First-principles data

A surface O atom (bonded to 2 Hf, and to Al of the adsorbate; level with the adsorbate-free surface's top heavy atom) beside intact adsorbed AlMe3 on bare m-HfO2(001) surface (coverage = 0.95/nm2) was studied in r²SCAN on r²SCAN+rVV10 geometries (remark: the surface is metastable, as it has a lower form; at best metastable, as a reacted form is lower), where its atoms-in-molecules (AIM) charge on O in the ground state equals -1.46 e and its final-state partial charge on O from Bader analysis, including the charge of the core hole equals -0.87 e.
A vacancy on the O sublattice paired with Cl replacing O in monoclinic zirconia in No. 14 (charge 0, spin 1/2, on the O site with 3 Zr at a mean 2.09 Å and the O site with 3 Zr at a mean 2.09 Å, about C1 symmetry, nucleus: Zr with 5 O at 2.11 to 2.34 Å and 1 Cl at 2.42 Å, with the most spin) was studied in DD-PBE0 on HSE06 geometries, where its atomic spin population (Voronoi partitioning) equals 0.478 electrons.
Within r²SCAN+rVV10, HfS2 in P-3m1 (1T polytype, in tension along [2-1-10], other stresses relaxed) (remark: past the first instability in r2SCAN+rVV10) is found to have a d_min(Hf–S) at peak stress (neighbor pairs of the unstrained lattice) of 2.46 Å and a largest separation of initially neighbouring hafnium and sulfur atoms at the highest stress reached of 2.75 Å.
Substitutional Na in cubic diamond (carbon) (μ_tot(q = +1) = 0 μB, μ_tot(q = 0) = 1 μB, q = 0 in a metastable atomic configuration) was studied in DD-r²SCAN (remark: the spin is unsure; may be a broken-symmetry spin state; such values missed their lab check), where its lattice relaxation energy in charge state +1, starting from the relaxed structure of charge state 0 equals 0.28 eV, its electron–phonon coupling strength (Huang–Rhys factor) in charge state +1, from the geometry of charge state 0 equals 8.6, its effective vibrational quantum ħΩ at charge +1 along the generalized coordinate Q between charge states +1 and 0 equals 33 meV, its lattice relaxation energy in charge state 0, starting from the relaxed structure of charge state +1 equals 0.19 eV, its electron–phonon coupling strength (Huang–Rhys factor) in charge state 0, from the geometry of charge state +1 equals 5.9 and its effective vibrational quantum ħΩ at charge 0 along the generalized coordinate Q between charge states +1 and 0 equals 32 meV.
Within HSE, F on N's site next to Fe on Ga's site in wurtzite GaN in P63mc (in its lowest form at each charge) (remark: not checked against measurements) is found to have a change in charged-state formation energy at EF = VBM, q = +2, hydrostatic ΔV/V = -1.5% of 136 meV, a change in charged-state formation energy at EF = VBM, q = +2, hydrostatic ΔV/V = +1.5% of -136 meV, a ΔE_form (-2% biaxial strain, (001) plane, q = +2, EF at VBM) of 410 meV, a ΔE_form (+2% biaxial strain, (001) plane, q = +2, EF at VBM) of -169 meV, a ΔE_form (-1% strain, uniaxial stress ∥ [100], q = +2, EF at VBM, most stable orientation) of 140 meV and a ΔE_form (+1% strain, uniaxial stress ∥ [100], q = +2, EF at VBM, most stable orientation) of -4 meV.
Within detailed balance with unit sticking on r²SCAN+rVV10//rev-vdW-DF2, Al(iPr-amd)(C2H5)2 adsorbed on Al-terminated NiAl(100) (iPr-amd: N,N'-diisopropylacetamidinate) (remark: the same calculation in rev-vdW-DF2 missed its lab check on binding energies; a bond is so stretched that an adsorbate may be little more than its pieces) is found to have a log10(kd/s⁻¹) for desorption at 200 °C of -3.5, a log10(kd/s⁻¹) for desorption at 300 °C of 1.0 and a log10(kd/s⁻¹) for desorption at 400 °C of 4.1.
The band of the bend of OH bonded to Si (mixed with the Si-O stretch of OH bonded to Si; motion of the slab's own bonds; one mode per cell) at the reacting site before the step O-H* + Hf(MeCp)2Me(OMe) → O-Hf(MeCp)Me(OMe)* + MeCpH on α-cristobalite SiO2(101) with 4.9 single silanols per nm² (1.6 nm² cell) was studied in GGA-PBEsol (remark: not checked against measurements), where its infrared intensity per cell for polarization perpendicular to the surface equals 11 km/mol.
Mo replacing Zr in orthorhombic lead zirconate was studied in r²SCAN (remark: the spin is unsure), where its number of unpaired electrons per defect of charge +2 equals 0.0, its number of unpaired electrons per defect of charge +1 equals 1, its number of unpaired electrons per defect of charge 0 equals 2, its number of unpaired electrons per defect of charge -1 equals 3, its m_loc(Mo), q = +1, PAW-sphere projection equals 0.82 Bohr magnetons and its m_loc(Mo), q = 0, PAW-sphere projection equals 1.62 Bohr magnetons.
A C atom (in C6O5W; bonded to O and W, and to N of the surface) of reacted W(CO)6 (split into C6O5W (on Al and N) and O (on Al)) on bare AlN(10-10) surface (coverage = 1.08/nm2) was studied in r²SCAN on r²SCAN+rVV10 geometries (remark: other products may be lower), where its atoms-in-molecules (AIM) charge on C in the ground state equals 0.97 e.
the reaction Si3H8* + Cl* → SiH3SiH2SiH2* + HCl* on Si-terminated IrSi(011) (axes b < a < c) precovered with 7.6 Cl per nm² (slab area 1.57 × 10⁻¹⁴ cm² per cell) was studied in harmonic transition-state theory on optB88-vdW//rev-vdW-DF2 (remark: the same calculation in rev-vdW-DF2 missed its lab check on clean surfaces' barriers; the layer rearranges into a higher form than its reference, and a lower one may exist; may be too fast, as any rise to the separated fragments isn't counted), where its 200 °C forward rate constant per site at unit coverages, log10(k/s⁻¹) equals -5.5, its 300 °C forward rate constant per site at unit coverages, log10(k/s⁻¹) equals -2.7 and its 400 °C forward rate constant per site at unit coverages, log10(k/s⁻¹) equals -0.7.
the reaction Al(CH3)2Cl* → Al(CH3)2* + Cl* on Al-terminated RuAl(100) precovered with 5.6 Cl per nm² (slab area 1.07 × 10⁻¹⁴ cm² per cell) was studied in RPBE//rev-vdW-DF2 (remark: the search may have missed a lower arrangement of the layer; only an estimate, as no saddle converged), where its activation barrier relative to the adsorbed reactant equals 1.01 eV and its change in apparent activation energy relative to the clean surface, both measured from the gas phase equals 1.35 eV.
a single Nb adatom on clean Si(100)-p(2×2) with buckled dimers was studied in rev-vdW-DF2 (remark: the same calculation in r2SCAN+rVV10 missed its lab check on barriers; assumes that the spin changes freely along the path), where its lowest hopping diffusion barrier equals 1.908 eV.